Calculated properties

An Ar_{i} center in c-BN was studied in HSE06 hybrid DFT (remark: the carriers may be the host's own; a lower state may be missing; not converged with the cell's size; this method missed its lab check on levels), where its emission width at 300 K (hole capture at charge 0) equals 0.75 eV.
Within harmonic transition-state theory on rev-vdW-DF2, the reaction Al(N(CH3)2)3Cl* → Al(N(CH3)2)2Cl* + N(CH3)2* on Al/Cu-terminated θ-CuAl2(101) (remark: this method missed its lab check on barriers; the surface itself rearranges; the barrier may be too low, as DFT didn't follow the whole path) is found to have a log10 of the forward rate constant in s⁻¹ (200 °C) of 11.6, a log10 of the forward rate constant in s⁻¹ (300 °C) of 11.9, a log10 of the forward rate constant in s⁻¹ (400 °C) of 12.0 and a log10 of the backward rate constant in s⁻¹ (300 °C, per site at unit coverages) of 6.1.
Within DFT (PBEsol), Ni3Al (space group Pm-3m) (L12 structure, in shear on (111) along [-1-12], other stresses relaxed) is found to have a lowest phonon frequency (over a small supercell's wavevectors without the translations, negative if imaginary, at 14% shear strain) of 1.32 THz.
The band of the O-H stretch of hydrogen-bonded OH bonded to Si (the lower in wavenumber of 2 such; one mode per cell) at the reacting site after the step O-H* + SiMe3(NEt2) → O-SiMe2(NEt2)* + CH4 on hydroxylated α-cristobalite SiO2(101) (single silanols, 4.9 OH/nm²) (1.6 nm² cell) was studied in r²SCAN+rVV10 (remark: such values missed their lab check in r2SCAN+rVV10; the product may have lower forms), where its harmonic wavenumber equals 2492 cm-1 and its harmonic wavenumber with D in place of H equals 1838 cm-1.
Within r2SCAN meta-GGA, an O atom (neighbours Ga at 1.90 Å (which has 4 O), Zn at 2.00 Å (4 O), Zn at 2.08 Å (4 O), In at 2.45 Å (6 O), Zn at 2.50 Å (5 O)) in amorphous In-Ga-Zn-O (In:Ga:Zn = 2:1:3) (defect-free, quenched sample 4) (remark: not checked against measurements; a learned potential made the glass) is found to have an initial-state O 1s binding-energy shift (relative to its element's mean in the defect-free film) of 0.41 eV.
the gas-phase protonolysis TS for RuH2(PF3)4 + HCl → RuHCl(PF3)4 + H2 (singlet path) was studied in ωB97X-V, where its Ru-H distance (breaking bond) equals 2.51 Å, its Ru-H Mayer bond order (breaking bond) equals 0.17, its H-Cl distance (breaking bond) equals 1.29 Å, its H-Cl Mayer bond order (breaking bond) equals 0.94, its Ru-Cl distance (forming bond) equals 3.07 Å and its Ru-Cl Mayer bond order (forming bond) equals 0.20.
An O atom (bonded to 3 Ga; 3.15 Å from the defect) at an O vacancy (charge +2; the missing O was bonded to 2 In and 1 Ga; nearest metals In at 2.3 Å, Ga at 2.7 Å, In at 2.8 Å, Ga at 3.1 Å and Ga at 3.3 Å) in amorphous In-Ga-Zn-O (In:Ga:Zn = 1:4:1) was studied in r2SCAN meta-GGA (remark: such values missed their lab check; a learned potential made the glass), where its quadrupole coupling C_Q of ¹⁷O equals 6.23 MHz and its field-gradient asymmetry η equals 0.07.
Within r2SCAN meta-GGA, the (Hf_{Al}–Hf_{Al}) defect complex in theta-Al2O3 (space group C2/m) (in its lowest form at each charge) (remark: not checked against measurements) is found to have a lowest principal value of the elastic dipole (positive if it expands the crystal) (charge 0) of 21.0 eV, a middle principal value of the elastic dipole (positive if it expands the crystal) (charge 0) of 26.3 eV and a highest principal value of the elastic dipole (positive if it expands the crystal) (charge 0) of 34.1 eV.
Within CCSD(T)//ωB97X-D3(BJ), the ligand-exchange pathway from VOCl3 + AlH(CH3)2 to VH(O)Cl2 + Al(CH3)2Cl in the gas phase (remark: not checked against measurements) is found to have a reaction enthalpy at 298 K of -41.8 kJ/mol.
Zn diffusion along the Σ3(111)[1-10] symmetric tilt GB in fcc Cu was studied in DFT (PBEsol) (remark: the same calculation in r2SCAN missed its lab check), where its segregation energy from its most stable site in bulk Cu (negative if bound) equals -0.01 eV.
An O atom (bonded to 3 In and 1 Zn; 3.54 Å from the defect) at interstitial H (charge -1; as H on metal; nearest metals In at 1.8 Å, In at 2.1 Å, Zn at 3.0 Å, In at 3.1 Å and In at 3.4 Å) in amorphous In-Ga-Zn-O (In:Ga:Zn = 4:1:1) was studied in r2SCAN meta-GGA (remark: such values missed their lab check; a learned potential made the glass; usually not the lowest form at this charge), where its quadrupole coupling C_Q of ¹⁷O equals -1.31 MHz and its field-gradient asymmetry η equals 0.89.
Within r²SCAN ΔSCF on r²SCAN+rVV10 geometries, a surface Hf atom (bonded to 6 O, and to Cl of the adsorbate; 1.1 Å below the adsorbate-free surface's top heavy atom) beside intact adsorbed BCl3 on bare monoclinic-phase HfO2 (001) substrate (coverage 0.95 per nm²) (remark: its lab check passed, but had no case like this; the surface is metastable, as it has a lower form; its calibration, in a metal, may not carry over; at best metastable, as a reacted form is lower; a bond of the surface opens; less sure for a transition metal in a compound) is found to have a core-level Hf 4f7/2 binding energy (from the vacuum level of the adsorbate-free surface, calibrated to one measured line) of 21.85 eV.